Simulation summary

Within PW91, silver at the iridium position (Ag_Ir) in IrRh2 (P-3m1) (-1.6% (0001) biaxial strain ({111} of the parent cubic lattice), 25% Ag-doped) is found to have a density of states N(E) averaged over approximately E_F ± 0.4 eV of 1.349 states/eV per atom. a beta-N4Sn3(0001) slab (8.6 Å slab) was studied in PBEsol, where its specific surface energy equals 1.72 J/m2. Lead at the scandium position (Pb_Sc) in O2RbSc (P63/mmc) (doped at 1 in 8, biaxially strained by -4.5% in the (0001) plane) was studied in r2SCAN+rVV10 (remark: doubtful), where its total spin magnetic moment of the cell equals 0.125 μB and its maximum local spin moment equals 0.020 μB. Within PBE, SrPbCl4 (R-3m) is found to have a volume of 29.2 A^3/atom. Within PBE+D3(BJ), a neutral S vacancy (next to 3 Ta) in TaMoS4 (P-6m2) (24-atom cell) is found to have a density of states N(E) averaged over approximately E_F ± 0.4 eV of 0.250 states/eV per atom. Within PBEsol, a sheet of SnSe2 (under +1.5% of biaxial strain in its plane) is found to have an E_vac − E_CBM of 5.31 eV. A (11-20) surface slab of ordered GaP0.5Sb0.5 (~8 Å thick ({110} of the parent cubic lattice)) was studied in LDA, where its cell parameter a equals 7.014 Å, its lattice parameter b equals 7.044 Å, its mean nearest-neighbour distance equals 2.398 Å and its distance between the outermost atomic planes equals 7.149 Å. Within r2SCAN, a neutral nitrogen vacancy defect (Vac_N) (site 2 of 3) in ordered Zr0.2Ti0.8N (R-3m) (supercell of 40 atoms) is found to have a mean outward displacement of first-shell atoms from the defect site of 0.065 Å and a largest host-atom relaxation distance of 0.067 Å.